Calculated properties

According to DFT (r2SCAN), BaTeS$_{3}$ in Pnma, No. 62 has a median energy of the optical transitions of 4.765 eV. According to hybrid DFT (HSE06), BeHg3S4 in P-43m has a median energy of the optical transitions of 5.547 eV. At the DFT (r2SCAN) level, SrO2 in Pnma shows a median energy of the optical transitions of 10.10 eV. At the DSH level, Ag$_{2}$CuVTe$_{4}$ in P-42m, No. 111 shows a median energy of the optical transitions of 4.602 eV. At the DFT (r2SCAN) level, RaAg$_{2}$SiS$_{4}$ in I222, No. 23 shows a median energy of the optical transitions of 6.411 eV. According to GW (G₀W₀@r²SCAN), AgLiCdSiS$_{4}$ in I-4, No. 82 has a median energy of the optical transitions of 7.698 eV. At the M11 level, Yb$_{6}$O$_{6}$Se$_{2}$S in P-31m, No. 162 shows a median energy of the optical transitions of 13.16 eV. According to hybrid DFT (HSE06), Sr$_{3}$Ta$_{2}$O$_{8}$ in R-3m, No. 166 has a median energy of the optical transitions of 10.88 eV. According to r²SCAN0, LiCu$_{2}$AgCl$_{4}$ in I-4, No. 82 has a median energy of the optical transitions of 11.39 eV. According to r²SCANh, MgGe$_{2}$O$_{3}$ in C2/m, No. 12 has a median energy of the optical transitions of 6.878 eV. According to TM, sinoite (Si$_{2}$N$_{2}$O) has a median energy of the optical transitions of 10.80 eV. According to evGW@r²SCAN, BeGeP2 in Fdd2 has a median energy of the optical transitions of 5.387 eV. At the DFT (PBEsol) level, a Zn dopant on a Mg site (site 2 of 2) in beta-MgMoO$_{4}$ (substitution level 1/4) shows a median energy of the optical transitions of 7.075 eV. At the TASK level, ullmannite-type IrSbSe shows a median energy of the optical transitions of 4.196 eV. According to hybrid DFT (HSE06), Sn3GeO6 in R3 has a median energy of the optical transitions of 7.698 eV. According to hybrid DFT (HSE06), LiAlSnSe$_{4}$ in Imma, No. 74 has a median energy of the optical transitions of 5.788 eV.